Computed values

Crystal & Space group & Theory & Formation energy [eV/atom] \\
\hline
BaSrMn2Sn2Sb2 & Amm2 & MACE-MPA-0 (machine-learned potential) & -0.4 \\
SrYAgSe3 & Cmcm & r2SCAN+rVV10 & -1.8 \\